clean Ru(0001), reaction Hf(NMe2)4 → Hf(NMe2)3* + NMe2* (Hf(NMe2)4 = tetrakis(dimethylamido)hafnium) at a full inhibitor layer of methanesulfonic acid (bound by MeSO3H → CH3SO3* + ½ H2; 5.7 per nm²), A = 1.57 nm² per cell by rev-vdW-DF2//r²SCAN+rVV10 (remark: not checked against measurements; a structure isn't fully relaxed; an inhibitor lifts off the surface, over an unknown barrier; from a constrained structure, not a true saddle; includes a rearrangement of the surface; the inhibitors move aside, over an unknown barrier) -> transition-state energy relative to the separated reactants 3.37 eV, activation barrier from the adsorbed state 3.95 eV, transition-state energy difference between the inhibited and uninhibited surfaces (inhibited − uninhibited, each at its best site) 5.93 eV
clean W(110), reaction Ru(tmm)(CO)3 → C7H5O3Ru* + H* (by C-H scission; Ru(tmm)(CO)3 = tricarbonyl(trimethylenemethane)ruthenium) at a full inhibitor layer of pyridine (bound by pyridine → C5H4N* + ½ H2; 4.7 per nm²), less one molecule per cell,, A = 1.48 nm² per cell by rev-vdW-DF2//r²SCAN+rVV10 (remark: not checked against measurements; the inhibitors move aside, over an unknown barrier; the top may be a constrained point on the way into the layer) -> transition-state energy relative to the separated reactants 0.41 eV, transition-state energy difference between the inhibited and uninhibited surfaces (inhibited − uninhibited, each at its best site) 5.41 eV
amorphous Al2O3 surface with an OH density of 7.2 nm⁻², reaction [C5H7O2]* + Hf(NMe2)4 → NMe2* + [C5H7O2]Hf(NMe2)3* (Hf(NMe2)4 = tetrakis(dimethylamido)hafnium) at a full inhibitor layer of acetylacetone (enol) (bound by Hacac + OH* → C5H7O2* + H2O; 3.6 per nm²), A = 1.11 nm² per cell by optB88-vdW//r²SCAN+rVV10 (remark: not checked against measurements; a higher saddle may lie on the way; from a constrained structure, not a true saddle; one patch of a glass that a learned potential made; the slab has a lower form) -> transition-state energy relative to the separated reactants 0.55 eV, activation barrier from the adsorbed state 1.48 eV
amorphous SiO2 surface with an OH density of 4.1 nm⁻², reaction O-H* + MoCl5 → O-MoCl4* + HCl at a full inhibitor layer of HCOOH (bound by HCOOH + OH* → CHO2* + H2O; 4.1 per nm²), less one molecule per cell,, A = 1.45 nm² per cell by optB88-vdW//r²SCAN+rVV10 (remark: not checked against measurements; one patch of a glass that a learned potential made; the slab has a lower form) -> transition-state energy relative to the separated reactants 0.69 eV, activation barrier from the adsorbed state 1.75 eV, transition-state energy difference between the inhibited and uninhibited surfaces (inhibited − uninhibited, each at its best site) 1.31 eV, reaction energy from the separated reactants to the adsorbed products -0.38 eV, energy of the separated products relative to the separated reactants 0.09 eV
amorphous Si3N4 with 4.3 NH2 and 4.3 NH per 100 Å² of surface, reaction [C2H2N3]* + Ru(EtCp)2 → EtCp* + [C2H2N3]Ru(EtCp) (Ru(EtCp)2 = bis(ethylcyclopentadienyl)ruthenium) at a full inhibitor layer of 1,2,4-triazole (bound by triazole + NH2* → C2H2N3* + NH3; 3.4 per nm²), less one molecule per cell,, A = 1.16 nm² per cell by rev-vdW-DF2//r²SCAN+rVV10 (remark: not checked against measurements; from a constrained structure, not a true saddle; its edge-sharing tetrahedra may be unusually reactive; one patch of a glass that a learned potential made; the slab has a lower form) -> transition-state energy relative to the separated reactants 4.42 eV, activation barrier from the adsorbed state 5.38 eV